Calculated properties

- gadolinium molybdenum oxide Gd$_{2}$Mo$_{3}$O$_{12}$ [P$\bar{4}$2$_{1}$m]: RS-DDH theoretical widest gap near the Fermi level 5.981 eV, theoretical gap between filled and empty levels 5.981 eV, largest spin moment on one atom 6.927 μB
- Mo2C [Pbcn], N substituting for C, 1 in 8: BLYP density of states within about 0.4 eV of the Fermi level 0.616 states/eV per atom
- lanthanum palladium platinum silicide La$_{4}$Pd$_{3}$PtSi$_{4}$ [C2]: r²SCAN formation energy -1.07 eV/atom
- Ta4WSe10 [Cm], sheet, 1 layer: LDA density of states within about 0.2 eV of the Fermi level 0.506 states/eV per atom
- Mg-Pd-Ni compound Mg$_{5}$Pd$_{4}$Ni [P4/mmm]: MACE-MPA-0 (machine-learned potential) (remark: doubtful: it relaxed to a cell whose proportions differ from the given one's by over 8%) formation energy -0.62 eV/atom
- CrHfCN [P4/mmm], F substituting for C, 1 in every 8 substituted: PBEsol+DMFT largest lasting moment of a d shell in the paramagnet 2.997 μB, largest instantaneous moment of a d shell 3.316 μB
- rubidium palladium silver fluoride Rb$_{2}$PdAgF$_{6}$ [I4/mmm], Ca substituting for Rb, 1 in every 6 substituted: vdW-DF (remark: doubtful: it includes the strain energy of another functional's geometry) substitution energy -1.92 eV
- cobalt titanium sulfide CoTi$_{2}$S$_{4}$ [C2/m], (100) facet, 16.4 Å thick: HSE06 magnetic moment 0.34 μB/atom
- magnesium aluminum gallium oxide MgAlGaO$_{4}$ [Imma]: HSE06 theoretical band gap 5.81 eV
- La$_{6}$In$_{2}$Au$_{10}$Ag$_{3}$Ga$_{9}$ [C2], near configuration: SCAN+rVV10 (remark: doubtful: it includes the strain energy of another functional's geometry) interaction energy of the pair (negative for attraction) 0.117 eV
- Co-Pt-Cu compound CoPt$_{2}$Cu, (110) surface slab, ~8 Å thick, outermost Co replaced by Rh: PBEsol density of states within about 0.2 eV of the Fermi level 1.163 states/eV per atom, spin polarisation near the Fermi level -44.71 %, largest spin moment on one atom 2.065 μB
- MgLi2SiSe4 [I-42m]: r²SCAN elastic Debye temperature 261.1 K
- Ti-Pd compound Ti$_{3}$Pd [Pm$\bar{3}$n], Au substituting for Pd, 1 in every 8 substituted: PBEsol density of states within about 0.4 eV of the Fermi level 1.287 states/eV per atom
- lead cadmium sulfide Pb$_{4}$CdS$_{5}$ [Immm], (100) facet, 8.2 Å thick: HSE06 theoretical band gap 2.10 eV
- Ba$_{3}$ZnN$_{2}$O [P4/mmm], (110) facet, 14.4 Å thick: LDA electron affinity 2.47 eV
- calcium rhodium gallium germanide CaRh$_{2}$GaGe [P4/nmm]: PET-OMAD-S (machine-learned potential) bulk modulus 120 GPa
- zinc copper chromium selenide ZnCuCr$_{4}$Se$_{8}$ [F$\bar{4}$3m]: PBEsol formation energy -0.50 eV/atom
- hafnium zirconium titanium nitride Hf$_{3}$ZrTi$_{2}$N$_{6}$ [P4/mmm]: r2SCAN+SOC density of states within about 0.4 eV of the Fermi level 0.384 states/eV per atom
- calcium magnesium sulfide CaMg$_{2}$S$_{3}$ [Immm]: r²SCAN volume 19.5 Å³/atom
- SrTaIr [P4/nmm], neutral Ir vacancy, 24-atom cell, from the pure elements: r²SCAN formation energy 4.47 eV
- lanthanum bismuth oxide LaBiO$_{3}$ [P2$_{1}$/c], (010) facet, 12.7 Å thick: HSE06 (remark: doubtful: the cells may differ in a second way, such as a distortion that only some of them made, so their differences needn't come from the stated change) theoretical smallest direct gap 3.479 eV
- thortveitite-type Sc2Ge2O7 [C2/m], Sn substituting for Ge, 1 in 6: HSE06 substitution energy 1.25 eV
- strontium lanthanum indium telluride Sr$_{2}$LaInTe$_{4}$ [P2/m]: HSE06 theoretical widest gap near the Fermi level 0.498 eV, theoretical gap between filled and empty levels 0.498 eV
- In$_{7}$P$_{3}$As$_{4}$ [Imm2], neutral As self-interstitial, 28 atoms per supercell: r2SCAN+rVV10 theoretical widest gap near the Fermi level 0.242 eV, theoretical gap between filled and empty levels 0.000 eV